DFT results

We ran MACE-MPA-0 (machine-learned potential) on Ti2MnPt2CuAl2 in P-4m2 and found that its E_f is -0.71 eV/atom.